First-principles data

Crystal, Space group, System, Functional, Result
ordered Cd0.5Zn0.5F2, #141, -, DFT (PBE), lattice constant a 5.310 Å; lattice constant c 10.52 Å; density 5.682 g/cm³; mean distance to the nearest neighbour 2.259 Å
Ni5Ge3, #15, (100) plane strained biaxially by -3%, DFT (PBEsol), lattice constant a 10.86 Å; lattice constant b 6.459 Å; lattice constant c 6.099 Å; density 9.101 g/cm³; mean distance to the nearest neighbour 2.324 Å; shortest distance from Ge to its first shell of neighbours 2.285 Å
Pb4SnSeTe4, #44, -, DFT (PBE), lattice constant a 4.569 Å; lattice constant b 6.475 Å; lattice constant c 22.94 Å; density 7.519 g/cm³; mean distance to the nearest neighbour 3.167 Å; shortest distance from Sn to its first shell of neighbours 3.159 Å
Ti2HfCN2, #71, -, DFT (PBEsol), lattice constant a 3.066 Å; lattice constant b 4.391 Å; lattice constant c 9.170 Å; density 8.454 g/cm³; mean distance to the nearest neighbour 2.157 Å; shortest distance from N to its first shell of neighbours 2.156 Å